Simulation summary

monoclinic HfO$_2$, Pb replacing Hf, net spin 1 μB at charge +1 and 0 μB at charge 0; HSE (remark: from an extrapolated curve; such values missed their lab check); Franck–Condon energy E$_{FC}$ in final charge state +1, from the ground-state geometry of initial charge state 0 0.91 eV; HR factor, q = +1, starting at the q = 0 geometry 29
diamond cubic Si [Fd$\bar{3}$m, #227], Zn substitutional paired with a Fe interstitial defect, net spin 4 μB at charge 0 and 3 μB at charge -1; HSE (remark: such values missed their lab check); Franck–Condon energy E$_{FC}$ in final charge state 0, from the ground-state geometry of initial charge state -1 0.08 eV; HR factor, q = 0, starting at the q = -1 geometry 4.3; effective phonon energy at charge 0, 0/-1 configuration coordinate 20 meV; Franck–Condon energy E$_{FC}$ in final charge state -1, from the ground-state geometry of initial charge state 0 0.09 eV; HR factor, q = -1, starting at the q = 0 geometry 4.4; effective phonon energy at charge -1, 0/-1 configuration coordinate 21 meV
β-Si3N4 [P63/m], Pd on Si's site, net spin 3 μB at charge -1 and 2 μB at charge -2; r²SCAN (remark: the spin is unsure; such values missed their lab check); Franck–Condon energy E$_{FC}$ in final charge state -1, from the ground-state geometry of initial charge state -2 0.68 eV; HR factor, q = -1, starting at the q = -2 geometry 19; effective phonon energy at charge -1, -1/-2 configuration coordinate 27 meV; Franck–Condon energy E$_{FC}$ in final charge state -2, from the ground-state geometry of initial charge state -1 0.66 eV; HR factor, q = -2, starting at the q = -1 geometry 19; effective phonon energy at charge -2, -1/-2 configuration coordinate 27 meV
wurtzite GaN, Rh interstitial defect, net spin 0 μB at charge +3 and 1 μB at charge +2; HSE (remark: such values missed their lab check); Franck–Condon energy E$_{FC}$ in final charge state +3, from the ground-state geometry of initial charge state +2 0.82 eV; HR factor, q = +3, starting at the q = +2 geometry 20; effective phonon energy at charge +3, +3/+2 configuration coordinate 36 meV; Franck–Condon energy E$_{FC}$ in final charge state +2, from the ground-state geometry of initial charge state +3 0.83 eV; HR factor, q = +2, starting at the q = +3 geometry 21; effective phonon energy at charge +2, +3/+2 configuration coordinate 35 meV
4H-SiC [P63mc], interstitial Mo, net spin 3 μB at charge +3 and 2 μB at charge +2; r²SCAN (remark: the spin is unsure; such values missed their lab check); Franck–Condon energy E$_{FC}$ in final charge state +3, from the ground-state geometry of initial charge state +2 0.30 eV; HR factor, q = +3, starting at the q = +2 geometry 5.3; effective phonon energy at charge +3, +3/+2 configuration coordinate 46 meV; Franck–Condon energy E$_{FC}$ in final charge state +2, from the ground-state geometry of initial charge state +3 0.32 eV; HR factor, q = +2, starting at the q = +3 geometry 5.5; effective phonon energy at charge +2, +3/+2 configuration coordinate 48 meV
low quartz (SiO$_2$), S replacing O, net spin 1 μB at charge +1 and 0 μB at charge 0; HSE (remark: such values missed their lab check); Franck–Condon energy E$_{FC}$ in final charge state +1, from the ground-state geometry of initial charge state 0 1.03 eV; HR factor, q = +1, starting at the q = 0 geometry 19; effective phonon energy at charge +1, +1/0 configuration coordinate 42 meV; Franck–Condon energy E$_{FC}$ in final charge state 0, from the ground-state geometry of initial charge state +1 1.10 eV; HR factor, q = 0, starting at the q = +1 geometry 19; effective phonon energy at charge 0, +1/0 configuration coordinate 47 meV